According to DFT (PBEsol), ordered Zr₀.₅Ti₀.₅PtSi (#115) ((100) biaxial strain, ε = -0.8%) has an energy relative to the unstrained cell of 2.132 meV/atom and a mean in-plane stress, positive in tension of -2.451 GPa.
According to DFT (r2SCAN), CaMgSeS (Amm2) (-3.6% uniaxial strain along [010]) has an energy relative to the unstrained cell of 6.905 meV/atom and a uniaxial stress, positive in tension of -2.624 GPa.